Calculated properties

* TiSnO4 in P-421m, gap: HSE06, wavelength: 193, period: 100, width: 30, height: 150: r2SCAN with the gap of HSE06, with independent particles film's refractive index n at 193 nm 1.90, film's extinction coefficient k at 193 nm 1.02
* Be2Ge5N8 in Pmn21: HSE06 hybrid DFT calculated least direct gap 3.95 eV, calculated band gap with spin-orbit coupling 3.92 eV
* Fe4AlSi3 in R-3m: r2SCAN meta-GGA net moment 0.00 μB per atom
* LiB in R-3m: r2SCAN+D4 bulk modulus 39 GPa [experiment: LiB (P63/mmc): bulk modulus 48 GPa]